Formula & System & Theory & net Bader charge on the Al atom [e] & Combined Bader charge of the ligands [e] & Outward displacement of the Al atom [Å] & Shortest Al–surface bond length [Å] & Number of remaining Al–surface bonds \\
\hline
fluorinated α-Al2O3(0001), with 15.3 F per nm² & top Al atom (originally bonded to 3 O and 3 F) carrying 2 I (the surface has 2 F fewer), 1.37 nm² cell & r2SCAN+rVV10 & 2.42 & -1.42 & 2.10 & 1.73 & 2 \\
five-coordinate site of α-AlF3(01-12) & top Al atom (originally bonded to 5 F) carrying 1 HCOO (the surface has 1 F fewer), periodic surface cell, 1.92 nm² in area & r2SCAN+rVV10 & 2.66 & -0.84 & 0.18 & 1.79 & 5 \\